compound & symmetry & functional & remark & mixing enthalpy with respect to I4/m MnIr$_{4}$ and I4/m ReIr$_{4}$ [meV atom⁻¹] \\
\hline
intermetallic MnReIr$_{8}$ & No. 83 & LDA & doubtful: it includes the strain energy of another functional's geometry & 2.636 \\